Simulation summary

chalcopyrite AgGaS2 (I-42d), Nb substituting for Ga, 1 in 8; r2SCAN meta-GGA; unit-cell parameter a 5.753 Å; cell length c 10.52 Å; mean distance between the dopant and its 4 nearest neighbours 2.403 Å; change in average atomic volume 1.154 %
zincblende SiGe (F-43m), Zn_Si, substitution level 1/27; GGA-PBEsol (remark: doubtful: the moment doesn't fit the electron count, so bands are partly filled on this k-mesh); total spin magnetic moment of the cell 0.750 μB; largest on-site spin moment 0.049 μB
hexagonal YRuGa intermetallic (P-6m2), Y_Ga^{0}, 36-atom simulation cell; r2SCAN meta-GGA; mean radial displacement of the defect's first coordination shell (positive outward) 0.066 Å; largest displacement of a host atom 0.235 Å
hexagonal ZrPdAg intermetallic (P63/mmc), (11-20) facet, 9.4 Å thick film; r2SCAN meta-GGA; mean distance to the closest neighbouring atom 2.697 Å; slab thickness between the outermost nuclei 7.128 Å; shortest interatomic contact 2.653 Å